Calculated properties

Q: What does r2SCAN+rVV10 give for a neutral missing O atom in Li$_{3}$Nb$_{4}$O$_{12}$Sr (Im$\bar{3}$) (40-atom host supercell)?
A: The density of states within about 0.4 eV of the Fermi energy is 0.195 states/eV per atom.

Task: estimate the HSE06+D3(BJ) result for a sheet of GeC (P2/m) (3 layers).
Answer: IP 4.71 eV

Q: What does DFT (r2SCAN) give for a neutral Zr antisite on the In site in Cu$_{3}$In$_{2}$PdZr$_{2}$ (P$\bar{4}$m2) (32-atom host supercell)?
A: The density of states within about 0.4 eV of the Fermi energy is 0.375 states/eV per atom.

Q: What does HSE06+D3(BJ) give for a two-dimensional (2D) nanosheet of S$_{4}$Se$_{2}$Sn$_{2}$Ta (Cm) (2L) (remark: doubtful: the cells may differ in a second way, such as a distortion that only some of them made, so their differences needn't come from the stated change)?
A: The density of states within about 0.2 eV of the Fermi energy is 0.146 states/eV per atom.